DFT results

Calculations on monoclinic Mo7Li5N12 [Pm] with r²SCAN yield a net magnetization of 0.00 μ_B/atom.
Calculations on monoclinic Ga7MnGd8O24 [P2_1/c] with r²SCAN (remark: the magnetic order is undecided) yield a net magnetization of 0.00 μ_B/atom.